Computed values

compound, method, remark, activation energy (E_a) relative to the adsorbed reactant state [eV]
reaction Al(CH3CH(CH2)CH3)(CH2CHCH2)* → Al(CH3CH(CH2)CH3)* + CH2CHCH2* on Al/Rh-terminated RhAl(110), optB88-vdW//rev-vdW-DF2, the same calculation in rev-vdW-DF2 missed its lab check, 0.26